A two-dimensional structure of CaMnCl₆ was studied in PBEsol, where its ionisation energy equals 7.74 eV.
Within r2SCAN+rVV10, monoclinic SrPb₂O₂Cl₂ (C2/m, no. 12) is found to have a mean atomic volume of 23.8 Å³/atom.
Within HSE06, W substituting for Si in Ti5Si3 (P63/mcm) (1 in 12) is found to have an average DOS within approximately ±0.4 eV of the Fermi level of 0.473 states/eV per atom.
A15 Mo₃Ge was studied in LDA, where its average DOS within approximately ±0.4 eV of the Fermi level equals 0.503 states/eV per atom.
Within MS-B86bl, Li substituting for Mg (next to 1 Cu, 9 Mg and 2 Y) in Mg11YCu (C2/m) (2.27% Li) (remark: doubtful) is found to have an average DOS within approximately ±0.4 eV of the Fermi level of 0.488 states/eV per atom.
Within rev-vdW-DF2, a neutral Pt vacancy in LaPt2Al3 (P6/mmm) (36-atom cell) is found to have an average DOS within approximately ±0.4 eV of the Fermi level of 0.502 states/eV per atom.
cubic RbBaHgBi (F4̄3m, no. 216) was studied in MACE-MPA-0+D3(BJ) (machine-learned potential), where its modulus of rigidity (Hill average) equals 13.45 GPa, its polycrystalline Young's modulus (Hill) equals 34.40 GPa, its elastic stiffness coefficient c11 equals 40.02 GPa, its elastic stiffness coefficient c12 equals 18.91 GPa, its elastic stiffness coefficient c44 equals 15.81 GPa and its polycrystalline Poisson's ratio ν (Hill average) equals 0.279.
A bismuth dopant on a tellurium site (site 1 of 2) in hexagonal TiTe₂ (P6₃mc, no. 186) (1 in 16) was studied in HSE06+D3(BJ), where its ΔE_sub equals 1.36 eV.
Within PBEsol, the (1 0 0) surface of monoclinic Ca₂Ag₃In₂ (C2/m, no. 12) (10.2 Å film) (remark: doubtful: this method may have relaxed the cell to another structure than the given one) is found to have a surface formation energy of 0.74 J m⁻².
The neutral oxygen vacancy in tetragonal YbBi₂O₄Cl (P4/mmm, no. 123) (32-atom cell) was studied in TPSS (remark: doubtful: the average over energy may be far from the value at the Fermi level itself, and can even change the other way), where its average DOS within approximately ±0.4 eV of the Fermi level equals 0.413 states/eV per atom.
orthorhombic LuNi₂Al₅ (Immm, no. 71) was studied in PBEsol+DMFT, where its largest lasting magnetic moment of any d shell in the paramagnetic regime equals 0.026 Bohr magnetons, its maximum equal-time d-shell moment equals 0.936 Bohr magnetons and its quasi-particle mass in units of the bare band mass equals 1.050.
Within r2SCAN, Sc substituting for Y in SrYIr4 (F-43m) (1 in 4) is found to have an average DOS within approximately ±0.4 eV of the Fermi level of 0.706 states/eV per atom.
Within PET-MAD-S 1.6 (machine-learned potential), the (1 1 0) surface of tetragonal Ti₅Ru₄Al (P4/mmm, no. 123) (8.7 Å film) is found to have a surface formation energy of 2.41 J m⁻².
The (10-10) surface of SrAu3 (R-3m) (12.1 Å film) was studied in HISS, where its vacuum work function equals 3.69 eV.
rhombohedral Mg₄Au₂Sn (R3̄m, no. 166) was studied in OFR2, where its average DOS within approximately ±0.4 eV of the Fermi level equals 0.328 states/eV per atom.
Within TASK, the neutral platinum vacancy in orthorhombic Mg₂PtPd (Cmmm, no. 65) (32-atom cell) is found to have an average DOS within approximately ±0.4 eV of the Fermi level of 0.235 states/eV per atom.
Neutral interstitial hydrogen in trigonal PdPtSb₂ (P3̄m1, no. 164) (36-atom cell, from the pure elements) was studied in HSE06 (remark: doubtful: it includes the strain energy of another functional's geometry), where its E_f equals 1.12 eV.
The (1 0 0) surface of tetragonal BaFeRhAs₂ (I4̄m2, no. 119) (7.9 Å film) was studied in r2SCAN, where its net magnetic moment μ equals 0.45 μ_B/atom.
Within r2SCAN, monoclinic Ag₃TeS₃ (P2₁/m, no. 11) is found to have an a-axis lattice constant of 8.083 Å, a cell length b of 4.871 Å, a length of lattice vector c of 8.353 Å, a ρ_calc of 5.583 g/cm3, a mean NN distance of 2.503 Å and a β angle of the conventional unit cell of 98.09 degrees.
A rhenium dopant on a platinum site in hexagonal Pt₃In₂ (P6₃/mmc, no. 194) (1 in 24) was studied in HISS, where its average DOS within approximately ±0.4 eV of the Fermi level equals 0.205 states/eV per atom.
Within PBEsol, the (1 0 0) surface of orthorhombic Cd₂Zn₃S₃Se₂ (Imm2, no. 44) (4.0 Å film) is found to have a surface formation energy of 0.35 J m⁻².
tetragonal Ta₈Co (I4/mmm, no. 139) was studied in HSE06, where its mean atomic volume equals 17.1 Å³/atom.
The (101̄1) surface of hexagonal ZrTi₆Sb₆ (P6/mmm, no. 191) (8.6 Å film) was studied in HSE06 (remark: doubtful: it includes the strain energy of another functional's geometry), where its surface formation energy equals 1.26 J m⁻².
cubic SnGe₂N₄ (Fd3̄m, no. 227) was studied in HSE06 (remark: doubtful: it includes the strain energy of another functional's geometry), where its Ge₃N₄–Sn₃N₄ mixing energy (Fd3̄m endmembers as reference) equals 35.24 meV/atom.